Calculations on C4H15B11Br6Si (space group P-1) with r²SCAN+rVV10 (remark: doubtful) yield a harmonic average of the effective mass of holes over crystal directions of 2.323 m₀.